Computed values

Formula & System & Method & Remark & Result \\
\hline
polar o-phase (Pca21) HfO2 (111) film with 5 layers of metal ions and vacuum on both sides & polar axis [001], (1×2) surface cell of 90 Å² with 3 × (OH⁻ adsorbed on the P+ surface, H⁺ on the P− surface) & r2SCAN+rVV10 & not checked against measurements & average cation–OH bond length for 2-fold coordinated OH on the negative polar surface 2.20 Å; mean atoms-in-molecules (AIM) charge of OH shared by 2 cations on the negatively poled face -0.70 e \\
M-phase (P21/c) Hf0.5Zr0.5O2 (111) film with 5 layers of metal ions and vacuum on both sides & alternating Hf and Zr planes, 6 H2O adsorbed per 49 Å² cell on each surface & r2SCAN+rVV10 & not checked against measurements; some molecules are loosely bound and turn easily; sensitive to the arrangement of H & mean bond distance of OH bridging 2 cations on the side with the higher vacuum level 2.13 Å; average Bader charge q(OH) at sites with 2 nearest-neighbour cations on the face of higher vacuum level -0.69 e; mean Bader charge of H2O bound to no cations (at the face with the higher vacuum level) 0.00 e; average bond length of 1-fold cation-coordinated H2O at the termination with the higher vacuum level 2.34 Å; average H2O Bader charge on the termination with the higher vacuum level (species bound to 1 cation) 0.00 e \\
polar o-phase (Pca21) ZrO2 (111) film with 2 layers of metal ions and vacuum on both sides & polar axis along c, 4 H2O adsorbed on each surface and 1 H⁺ transferred from the positive to the negative surface per 46 Å² cell & r2SCAN+rVV10 & not checked against measurements & mean bond distance to the cations for 2-coordinate OH on the positively polarised face 2.19 Å; mean q_Bader of OH bound to 2 cations (P+ surface) -0.70 e; d_avg(H2O–cation) for 1-coordinate H2O at the positive polar surface 2.31 Å; ⟨q_Bader⟩ for H2O coordinated by 1 cation on the positive polar face -0.01 e \\